pristine Mo(110), reaction Ru(tmm)(CO)3 → Ru(tmm)(CO)2* + CO* (Ru(tmm)(CO)3 = tricarbonyl(trimethylenemethane)ruthenium) at a full inhibitor layer of bis(dimethylamino)dimethylsilane (bound by SiMe2(NMe2)2 → SiC6H17N2* + ½ H2; 2.0 per nm²), less one molecule per cell,, 1.54 nm² cell; rev-vdW-DF2//r2SCAN+rVV10 (remark: not checked against measurements; the inhibitors move aside, over an unknown barrier); ΔE, separated reactants → adsorbed products -4.43 eV
pristine Ru(0001), reaction HfCp(OMe)3 → C8H13HfO3* + H* (by C-H scission; HfCp(OMe)3 = (cyclopentadienyl)trimethoxohafnium), 1.01 nm² cell; RPBE//r2SCAN+rVV10 (remark: not checked against measurements); ΔE, separated reactants → adsorbed products 0.83 eV